Simulation summary

Task: estimate the optB88-vdW//r2SCAN+rVV10 result for the reaction Hf(NMe2)4 → Hf(NMe2)3* + NMe2* (Hf(NMe2)4 = tetrakis(dimethylamido)hafnium) at a full inhibitor layer of butanal (bound by butanal → C4H7O* + ½ H2; 4.0 per nm²) on bare W(110) slab (lateral cell area: 1.48 nm²) (remark: not checked against measurements; a higher saddle may lie on the way; the inhibitors move aside, over an unknown barrier).
Answer: ΔE‡ relative to the separated reactants 2.58 eV, Ea from the adsorbed state 3.49 eV and inhibitor-induced shift in transition-state energy (inhibited minus uninhibited surface, each at its best site) 5.54 eV